First-principles data

A surface Zn atom (bonded to 3 O, and to F of the adsorbate; 1.4 Å below the adsorbate-free surface's top heavy atom) beside reacted NF3 (split into FNO (with O from the slab, with no bond to the surface), F (on Ga and Zn) and F (on Ga)) on amorphous InGaZnO4 bearing 6.9 OH groups per square nanometer (areal coverage of 0.86 per square nanometer) was studied in r2SCAN+rVV10 (remark: one small patch, and a learned potential made the glass; the surface is metastable, as it has a lower form; other products may be lower), where its minimum Zn–O bond length equals 1.96 Å, its longest Zn–O bond length equals 2.00 Å and its Zn–F(ads) bond length equals 1.91 Å.